Calculated properties

MgFeF4 [C2/c], (001) surface, 3.6 Å film
functional: DFT (PBEsol)
electron affinity (EA): 4.69 eV

(111)-oriented Y2Ni6B surface [Fm-3m], 4.5 Å thin film
functional: WC
density of electronic states g(E) within roughly 0.2 eV on either side of the Fermi level: 0.587 states/eV per atom